{"compound": "adsorbate-free Ir(111)", "system": "C atom (in a molecule with no bond to the surface; bonded to 3 H and Si; one of 6 alike) of intact adsorbed SiMe3(NHSiMe3), coverage 0.98 per nm²", "method": "RPBE ΔSCF on r²SCAN+rVV10 geometries", "remark": "its lab check passed, but had no case like this; at best metastable, as a reacted form is lower; the hole is probably overscreened in this small cell", "core-level C 1s binding energy (from the Fermi level, calibrated to one measured line) [eV]": 283.96}
{"compound": "am-Al2O3 with a surface F concentration of 7.2 at./nm²", "system": "C atom (bonded to 3 H and C) of intact adsorbed Pt(MeCp)Me3, coverage 0.90 per nm²", "method": "HSE06 ΔSCF on r²SCAN+rVV10 geometries", "remark": "its lab check passed, but had no case like this; one small patch, and a learned potential made the glass; the surface is metastable, as it has a lower form", "core-level C 1s binding energy (from the vacuum level of the adsorbate-free surface, calibrated to one measured line) [eV]": 291.02}
{"compound": "α-cristobalite SiO2(101) surface with 4.9 single silanol groups per nm²", "system": "C atom (in a molecule with no bond to the surface; bonded to 3 H and C; one of 2 alike) of intact adsorbed SiH3(NEt2), coverage 0.61 per nm²", "method": "HSE06 ΔSCF on r²SCAN+rVV10 geometries", "remark": "its lab check passed, but had no case like this", "core-level C 1s binding energy (from the vacuum level of the adsorbate-free surface, calibrated to one measured line) [eV]": 290.39}
{"compound": "Ru(0001) with a quarter monolayer of atomic oxygen adsorbed at hcp hollows in a (2×2) arrangement", "system": "C atom (bonded to O and Cr; one of 3 alike) of intact adsorbed Cr(CO)6, coverage 0.99 per nm²", "method": "RPBE ΔSCF on r²SCAN+rVV10 geometries", "remark": "its lab check passed, but had no case like this; at best metastable, as a reacted form is lower", "core-level C 1s binding energy (from the Fermi level, calibrated to one measured line) [eV]": 286.05}
{"compound": "(0001) surface of AlN with three fluorine atoms for every four outermost aluminum atoms", "system": "C atom (bonded to 3 H and Al) of intact adsorbed AlMe3, coverage 1.00 per nm²", "method": "r²SCAN ΔSCF on r²SCAN+rVV10 geometries", "remark": "its lab check passed, but had no case like this; the slab has an unscreened polarization field; the slab's own field lowers the top's lines by roughly 0.55 eV against the substrate's; a bond of the surface opens", "core-level C 1s binding energy (from the vacuum level of the adsorbate-free surface, calibrated to one measured line) [eV]": 289.19}
{"compound": "hydroxylated monoclinic HfO2(-111), with 2.3 terminal OH and 2.3 bridging OH per nm²", "system": "C atom (in C8H20N2OTa; bonded to N and 3 C) of the adsorbed product of the step O-Ta(NtBu)(NEt2)2* + H2O → O-Ta(NtBu)(NEt2)(OH)* + HNEt2 (earlier: Ta(NtBu)(NEt2)3 binds at O-H and loses NEt2 as HNEt2), coverage 0.76 per nm²", "method": "PBEsol ΔSCF on r²SCAN+rVV10 geometries", "remark": "its lab check passed, but had no case like this; the product may have lower forms", "core-level C 1s binding energy (from the vacuum level of the adsorbate-free surface, calibrated to one measured line) [eV]": 290.71}
{"compound": "β-Si3N4(0001) slab terminated by 6.0 NH2 and 6.0 NH per square nanometer of surface", "system": "C atom (in a molecule with no bond to the surface; bonded to 2 H, O and C; one of 3 alike) of intact adsorbed (3-aminopropyl)triethoxysilane, coverage 0.67 per nm²", "method": "PBEsol ΔSCF on r²SCAN+rVV10 geometries", "remark": "its lab check passed, but had no case like this", "core-level C 1s binding energy (from the vacuum level of the adsorbate-free surface, calibrated to one measured line) [eV]": 291.02}
{"compound": "hydroxyl-covered anatase TiO2(001) with a terminal OH density of 4.7 × 10¹⁴ cm⁻²", "system": "C atom (in C9H24N3Ti; bonded to 2 H, N and C; one of 3 alike) of the adsorbed product of the step O-H* + Ti(NEtMe)4 → O-Ti(NEtMe)3* + HNEtMe, coverage 0.78 per nm²", "method": "PBEsol ΔSCF on r²SCAN+rVV10 geometries", "remark": "its lab check passed, but had no case like this; the real surface's full reconstruction is left out; the product may have lower forms", "core-level C 1s binding energy (from the vacuum level of the adsorbate-free surface, calibrated to one measured line) [eV]": 290.63}
{"compound": "hydroxylated (-111) face of monoclinic-phase ZrO2 bearing 4.5 bridging OH groups per square nanometer", "system": "C atom (bonded to 2 F and 2 C; one of 4 alike) of intact adsorbed octafluorocyclobutane, coverage 0.75 per nm²", "method": "PBEsol ΔSCF on r²SCAN+rVV10 geometries", "remark": "its lab check passed, but had no case like this", "core-level C 1s binding energy (from the vacuum level of the adsorbate-free surface, calibrated to one measured line) [eV]": 296.34}
{"compound": "bare, unpassivated (10-10) GaN", "system": "C atom (in C4H10AlO; bonded to H, O and 2 C) of reacted AlMe2(OiPr) (split into C4H10AlO (on Ga and N) and CH3 (on Ga)), coverage 1.01 per nm²", "method": "HSE06 ΔSCF on r²SCAN+rVV10 geometries", "remark": "its lab check passed, but had no case like this; other products may be lower", "core-level C 1s binding energy (from the vacuum level of the adsorbate-free surface, calibrated to one measured line) [eV]": 291.65}
{"compound": "Ge(100)-(2×1) with the dangling bond of every dimer atom saturated by one H", "system": "C atom (in C2H6Al; bonded to 3 H and Al; one of 2 alike) of the adsorbed product of the step Ge-H* + AlMe3 → Ge-AlMe2* + CH4, coverage 0.78 per nm²", "method": "PBEsol ΔSCF on r²SCAN+rVV10 geometries", "remark": "its lab check passed, but had no case like this; the product may have lower forms", "core-level C 1s binding energy (from the vacuum level of the adsorbate-free surface, calibrated to one measured line) [eV]": 288.58}
{"compound": "fluorinated wurtzite ZnO(10-10), with 11.9 F per nm²", "system": "C atom (in CH3; bonded to 3 H, and to Zn of the surface) of reacted InMe3 (split into C2H6In (on F and O) and CH3 (on Zn)), coverage 0.75 per nm²", "method": "r²SCAN ΔSCF on r²SCAN+rVV10 geometries", "remark": "its lab check passed, but had no case like this; the surface is metastable, as it has a lower form; other products may be lower", "core-level C 1s binding energy (from the vacuum level of the adsorbate-free surface, calibrated to one measured line) [eV]": 289.89}
{"compound": "adsorbate-free Mo(110)", "system": "C atom (bonded to 3 H and C) of intact adsorbed Pt(MeCp)Me3, coverage 0.89 per nm²", "method": "r²SCAN ΔSCF on r²SCAN+rVV10 geometries", "remark": "its lab check passed, but had no case like this; partly dissociated, with a bond stretched by over 18%", "core-level C 1s binding energy (from the Fermi level, calibrated to one measured line) [eV]": 285.05}